First-principles data

Compound  System  Theory  Remark  Result
gaseous Si2Cl6  partial pressure 10 Pa in 100 Pa of N$_2$  unimolecular rate theory on ωB97M(2)//PBE0-D3(BJ)  the same calculation in ωB97M-V missed its lab check on main-group rates  log10 of the total one-step unimolecular decomposition rate in s⁻¹ (100 °C) -14.2; log10 of the total one-step unimolecular decomposition rate in s⁻¹ (200 °C) -8.3; log10 of the total one-step unimolecular decomposition rate in s⁻¹ (300 °C) -4.4; log10 of the total one-step unimolecular decomposition rate in s⁻¹ (400 °C) -1.7; temperature at which the total one-step unimolecular decomposition rate reaches 0.01 s⁻¹ 390 °C
gaseous Al(C2H5)2(dmap)  10 Pa in 100 Pa of N2, dmap: 1-dimethylamino-2-propoxide  unimolecular rate theory on CCSD(T)//PBE0-D3(BJ)  the same calculation in ωB97M-V missed its lab check on main-group rates  log10 of the total one-step unimolecular decomposition rate in s⁻¹ (100 °C) -16.7; log10 of the total one-step unimolecular decomposition rate in s⁻¹ (200 °C) -10.4; log10 of the total one-step unimolecular decomposition rate in s⁻¹ (300 °C) -6.3; log10 of the total one-step unimolecular decomposition rate in s⁻¹ (400 °C) -3.4; temperature at which the total one-step unimolecular decomposition rate reaches 0.01 s⁻¹ 460 °C
gaseous SiF(CH3)3  10 Pa in 100 Pa of N2  unimolecular rate theory on ωB97M-V//PBE0-D3(BJ)  this method missed its lab check on main-group rates; faster routes may be missing  log10 of the total one-step unimolecular decomposition rate in s⁻¹ (100 °C) -33.7; log10 of the total one-step unimolecular decomposition rate in s⁻¹ (200 °C) -23.6; log10 of the total one-step unimolecular decomposition rate in s⁻¹ (300 °C) -17.1; log10 of the total one-step unimolecular decomposition rate in s⁻¹ (400 °C) -12.2; temperature at which the total one-step unimolecular decomposition rate reaches 0.01 s⁻¹ 745 °C
gaseous SiHCl3  10 Pa in 100 Pa of N2  unimolecular rate theory on CCSD(T)//PBE0-D3(BJ)  the same calculation in ωB97M-V missed its lab check on main-group rates  log10 of the total one-step unimolecular decomposition rate in s⁻¹ (100 °C) -27.1; log10 of the total one-step unimolecular decomposition rate in s⁻¹ (200 °C) -18.4; log10 of the total one-step unimolecular decomposition rate in s⁻¹ (300 °C) -12.8; log10 of the total one-step unimolecular decomposition rate in s⁻¹ (400 °C) -8.9; temperature at which the total one-step unimolecular decomposition rate reaches 0.01 s⁻¹ 725 °C
gaseous AlH2(dmap)  10 Pa in 100 Pa of N2, dmap: 1-dimethylamino-2-propoxide  unimolecular rate theory on ωB97M(2)//PBE0-D3(BJ)  the same calculation in ωB97M-V missed its lab check on main-group rates  log10 of the total one-step unimolecular decomposition rate in s⁻¹ (100 °C) -20.3; log10 of the total one-step unimolecular decomposition rate in s⁻¹ (200 °C) -13.2; log10 of the total one-step unimolecular decomposition rate in s⁻¹ (300 °C) -8.5; log10 of the total one-step unimolecular decomposition rate in s⁻¹ (400 °C) -5.1; temperature at which the total one-step unimolecular decomposition rate reaches 0.01 s⁻¹ 520 °C
gaseous AlH2(CH2CHCH2)  partial pressure 10 Pa in 100 Pa of N$_2$  unimolecular rate theory on r2SCAN-D4//PBE0-D3(BJ)  the same calculation in ωB97M-V missed its lab check on main-group rates  log10 of the total one-step unimolecular decomposition rate in s⁻¹ (100 °C) -6.2; log10 of the total one-step unimolecular decomposition rate in s⁻¹ (200 °C) -1.7; log10 of the total one-step unimolecular decomposition rate in s⁻¹ (300 °C) 1.0; log10 of the total one-step unimolecular decomposition rate in s⁻¹ (400 °C) 2.7; temperature at which the total one-step unimolecular decomposition rate reaches 0.01 s⁻¹ 190 °C
gaseous SiCl3CH3  partial pressure 10 Pa in 100 Pa of N$_2$  unimolecular rate theory on CCSD(T)//PBE0-D3(BJ)  the same calculation in ωB97M-V missed its lab check on main-group rates  log10 of the total one-step unimolecular decomposition rate in s⁻¹ (100 °C) -34.8; log10 of the total one-step unimolecular decomposition rate in s⁻¹ (200 °C) -24.3; log10 of the total one-step unimolecular decomposition rate in s⁻¹ (300 °C) -17.1; log10 of the total one-step unimolecular decomposition rate in s⁻¹ (400 °C) -11.9; temperature at which the total one-step unimolecular decomposition rate reaches 0.01 s⁻¹ 760 °C
gaseous SiCl3OCH(CH3)2  partial pressure 10 Pa in 100 Pa of N$_2$  unimolecular rate theory on ωB97M-V//PBE0-D3(BJ)  this method missed its lab check on main-group rates  log10 of the total one-step unimolecular decomposition rate in s⁻¹ (100 °C) -17.3; log10 of the total one-step unimolecular decomposition rate in s⁻¹ (200 °C) -10.7; log10 of the total one-step unimolecular decomposition rate in s⁻¹ (300 °C) -6.4; log10 of the total one-step unimolecular decomposition rate in s⁻¹ (400 °C) -3.4; temperature at which the total one-step unimolecular decomposition rate reaches 0.01 s⁻¹ 455 °C
gaseous SiCl3OH  10 Pa in 100 Pa of N2  unimolecular rate theory on r2SCAN-D4//PBE0-D3(BJ)  the same calculation in ωB97M-V missed its lab check on main-group rates  log10 of the total one-step unimolecular decomposition rate in s⁻¹ (100 °C) -22.3; log10 of the total one-step unimolecular decomposition rate in s⁻¹ (200 °C) -14.2; log10 of the total one-step unimolecular decomposition rate in s⁻¹ (300 °C) -9.3; log10 of the total one-step unimolecular decomposition rate in s⁻¹ (400 °C) -6.0; temperature at which the total one-step unimolecular decomposition rate reaches 0.01 s⁻¹ 585 °C
gaseous BH2OH  partial pressure 10 Pa in 100 Pa of N$_2$  unimolecular rate theory on ωB97M(2)//PBE0-D3(BJ)  the same calculation in ωB97M-V missed its lab check on main-group rates  log10 of the total one-step unimolecular decomposition rate in s⁻¹ (100 °C) -21.1; log10 of the total one-step unimolecular decomposition rate in s⁻¹ (200 °C) -14.2; log10 of the total one-step unimolecular decomposition rate in s⁻¹ (300 °C) -9.7; log10 of the total one-step unimolecular decomposition rate in s⁻¹ (400 °C) -6.6; temperature at which the total one-step unimolecular decomposition rate reaches 0.01 s⁻¹ 640 °C
gaseous BH2F  partial pressure 10 Pa in 100 Pa of N$_2$  unimolecular rate theory on r2SCAN-D4//PBE0-D3(BJ)  the same calculation in ωB97M-V missed its lab check on main-group rates  log10 of the total one-step unimolecular decomposition rate in s⁻¹ (100 °C) -42.0; log10 of the total one-step unimolecular decomposition rate in s⁻¹ (200 °C) -30.8; log10 of the total one-step unimolecular decomposition rate in s⁻¹ (300 °C) -23.4; log10 of the total one-step unimolecular decomposition rate in s⁻¹ (400 °C) -18.3
gaseous Rh(CH2CHCH2)3  partial pressure 10 Pa in 100 Pa of N$_2$  unimolecular rate theory on r2SCAN-D4//PBE0-D3(BJ)  the same calculation in ωB97M-V missed its lab check on main-group rates; faster routes may be missing  log10 of the total one-step unimolecular decomposition rate in s⁻¹ (100 °C) -9.2; log10 of the total one-step unimolecular decomposition rate in s⁻¹ (200 °C) -3.0; log10 of the total one-step unimolecular decomposition rate in s⁻¹ (300 °C) 1.0; log10 of the total one-step unimolecular decomposition rate in s⁻¹ (400 °C) 3.7; temperature at which the total one-step unimolecular decomposition rate reaches 0.01 s⁻¹ 220 °C
gaseous Al(CH3CH(CH2)CH3)Br2  partial pressure 10 Pa in 100 Pa of N$_2$  unimolecular rate theory on PBE0-D3(BJ)  the same calculation in ωB97M-V missed its lab check on main-group rates  log10 of the total one-step unimolecular decomposition rate in s⁻¹ (100 °C) -3.4; log10 of the total one-step unimolecular decomposition rate in s⁻¹ (200 °C) -0.1; log10 of the total one-step unimolecular decomposition rate in s⁻¹ (300 °C) 2.2; log10 of the total one-step unimolecular decomposition rate in s⁻¹ (400 °C) 3.7; temperature at which the total one-step unimolecular decomposition rate reaches 0.01 s⁻¹ 135 °C
gaseous HCHO  partial pressure 10 Pa in 100 Pa of N$_2$  unimolecular rate theory on CCSD(T)//PBE0-D3(BJ)  the same calculation in ωB97M-V missed its lab check on main-group rates  log10 of the total one-step unimolecular decomposition rate in s⁻¹ (100 °C) -37.3; log10 of the total one-step unimolecular decomposition rate in s⁻¹ (200 °C) -27.1; log10 of the total one-step unimolecular decomposition rate in s⁻¹ (300 °C) -20.5; log10 of the total one-step unimolecular decomposition rate in s⁻¹ (400 °C) -15.9
gaseous Al(CH3CH(CH2)CH3)I2  10 Pa in 100 Pa of N2  unimolecular rate theory on PBE0-D3(BJ)  the same calculation in ωB97M-V missed its lab check on main-group rates  log10 of the total one-step unimolecular decomposition rate in s⁻¹ (100 °C) -2.6; log10 of the total one-step unimolecular decomposition rate in s⁻¹ (200 °C) 0.6; log10 of the total one-step unimolecular decomposition rate in s⁻¹ (300 °C) 2.7; log10 of the total one-step unimolecular decomposition rate in s⁻¹ (400 °C) 4.2; temperature at which the total one-step unimolecular decomposition rate reaches 0.01 s⁻¹ 115 °C
gaseous Al(CH3CH(CH3)O)(C2H5)2  partial pressure 10 Pa in 100 Pa of N$_2$  unimolecular rate theory on CCSD(T)//PBE0-D3(BJ)  the same calculation in ωB97M-V missed its lab check on main-group rates  log10 of the total one-step unimolecular decomposition rate in s⁻¹ (100 °C) -9.4; log10 of the total one-step unimolecular decomposition rate in s⁻¹ (200 °C) -4.7; log10 of the total one-step unimolecular decomposition rate in s⁻¹ (300 °C) -1.5; log10 of the total one-step unimolecular decomposition rate in s⁻¹ (400 °C) 0.7; temperature at which the total one-step unimolecular decomposition rate reaches 0.01 s⁻¹ 285 °C